Simulation summary

* MoOCl4* dissociation to MoCl4* + O* on O/Mo(321) with an initial coverage of 10.8 O atoms/nm², 1.11 nm² cell: harmonic transition-state theory on r2SCAN+rVV10//rev-vdW-DF2 (remark: the same calculation in rev-vdW-DF2 missed its lab check on clean surfaces' barriers; the layer rearranges into a higher form than its reference, and a lower one may exist; the barrier may be far too high, as the top wasn't joined to the reactant; no saddle, as the path falls straight to the products; may be too fast, as any rise to the separated fragments isn't counted) log10 of the reaction probability per collision from the gas (300 °C, if the layer doesn't block it) 0.0